Computed values

formula  symmetry  method  result
RbInTe  Cmcm, no. 63  r2SCAN+rVV10  orbital-resolved DOS at E$_{F}$ for In 5s (eV⁻¹ per In atom) 0.021; orbital-resolved DOS at E$_{F}$ for In 5p (eV⁻¹ per In atom) 0.028; orbital-resolved DOS at E$_{F}$ for Te 5s (eV⁻¹ per Te atom) 0.00; orbital-resolved DOS at E$_{F}$ for Te 5p (eV⁻¹ per Te atom) 0.021
Ta$_{2}$NbRh$_{3}$  P4/mmm, no. 123  r2SCAN  orbital-resolved DOS at E$_{F}$ for Ta 5d (eV⁻¹ per Ta atom) 0.89; orbital-resolved DOS at E$_{F}$ for Nb 4d (eV⁻¹ per Nb atom) 0.91; orbital-resolved DOS at E$_{F}$ for Rh 4d (eV⁻¹ per Rh atom) 0.38
MgFeAs  P4/nmm, no. 129  r2SCAN  orbital-resolved DOS at E$_{F}$ for Fe 3d (eV⁻¹ per Fe atom) 0.090; orbital-resolved DOS at E$_{F}$ for As 4s (eV⁻¹ per As atom) 0.00; orbital-resolved DOS at E$_{F}$ for As 4p (eV⁻¹ per As atom) 0.004
HfNb8B12  Immm  r2SCAN  orbital-resolved DOS at E$_{F}$ for Hf 5d (eV⁻¹ per Hf atom) 0.22; orbital-resolved DOS at E$_{F}$ for Nb 4d (eV⁻¹ per Nb atom) 0.49; orbital-resolved DOS at E$_{F}$ for B 2p (eV⁻¹ per B atom) 0.064